First-principles data

Task: estimate the VASP (r2SCAN) result for magnesium-doped GaP with a dopant concentration of 2×10¹³ cm⁻³ under an applied strain of +0.6%.
Answer: binding energy 44.4 meV and freeze-out temperature 53.9 K

Task: estimate the effective-mass theory with HSE06 parameters and dopant level result for Si with 3.5×10¹³ cm⁻³ Ga at +0.42% strain.
Answer: binding energy 44.6 meV and rms radius 2.43 nm

Task: estimate the VASP (r2SCAN) result for zinc-doped InP with a dopant concentration of 5×10¹³ cm⁻³ under an applied strain of +0.6%.
Answer: binding energy 38.0 meV, rms radius 2.64 nm and freeze-out temperature 52.1 K

Q: What does VASP (r2SCAN) give for Cd-doped InP (1×10¹⁵ cm⁻³)?
A: The binding energy is 50.3 meV and the rms radius is 2.34 nm.